First-principles data

Within r2SCAN+SOC, TiTa$_{5}$Ge$_{3}$ [No. 146] is found to have a near-Fermi-level density of states (DOS, window half-width ≈ 0.2 eV) of 0.417 states/eV per atom.
Ba$_{2}$MnSe$_{4}$ [No. 69] was studied in PET-OMat-S (machine-learned potential) (remark: not the ground state), where its cell volume per atom equals 29.0 Å3/atom.
Ge$_{6}$Se$_{5}$Te [No. 12] (at 0.5 GPa) was studied in BEEF-vdW, where its calculated E$_{g}$ equals 0.22 eV.
titanium aluminum carbide 312 MAX phase was studied in LDA, where its near-Fermi-level density of states (DOS, window half-width ≈ 0.4 eV) equals 0.336 states/eV per atom.